LDA (VWN) predicts that C15 LuNi2 (fixed PuNi2 cell) has a magnetic moment of 0.00 μB per atom.